Task: estimate the LDA result for trigonal ordered Hf0.5Zr0.5Cl3 (P312) (under an applied pressure of 4.5 GPa).
Answer: calculated band gap 0.00 eV

Q: What does PBEsol give for monoclinic Ga6P2As3Sb (Cm) (+4.5% shear deformation between [100] and [010]) (remark: doubtful: the gap is so narrow that the bands may be crossed or inverted)?
A: The calculated band gap is 0.12 eV.

In experiments on LaAlO3 (perovskite, R-3c), the band gap is 5.6 eV.
Q: What does GW (G0W0 from PBE) give for cubic LaAlO3 (Pm-3m)?
A: The calculated band gap is 4.83 eV.

In the lab, IrSe2 (Pnma) shows an optical gap of 1.0 eV (298 K, approximate).
Q: What does PBEsol give for tetragonal IrSe2 (P42/mnm)?
A: The calculated band gap is 0.00 eV.

When unstrained TiO2 (brookite, Pbca) is measured, the band gap is 3.0 eV.
Q: What does LAK give for brookite TiO2 (Pbca) (+5.4% shear strain between [010] and [001])?
A: The calculated band gap is 2.93 eV.

Q: What does vdW-DF-C09 give for hexagonal Sc2AgSiN4 (P-6m2)?
A: The calculated band gap is 0.00 eV.

Q: What does revPBE give for tetragonal BaZnAsF (P4/nmm) (keeping the BaZnPF lattice)?
A: The calculated band gap is 0.43 eV.

Task: estimate the PBE result for Co4InTl (P-6m2).
Answer: calculated band gap 0.00 eV

Task: estimate the HSE06@PBE result for tetragonal CsBa2Br5 (I4/mcm) (keeping the CsPb2Br5 lattice).
Answer: calculated band gap 5.33 eV

Task: estimate the GW (G0W0 from PBE) result for monoclinic SnSi11 (C2).
Answer: calculated band gap 0.99 eV

Task: estimate the PBE result for tetragonal InYAs2N4 (P-4m2).
Answer: calculated band gap 0.00 eV

In experiments on unstrained KTa0.5Nb0.5O3 (alloy), the band gap is 3.6 eV.
Task: estimate the PBE result for monoclinic ordered KTa0.5Nb0.5O3 (Pm) (+1.5% [001] uniaxial strain).
Answer: calculated band gap 1.83 eV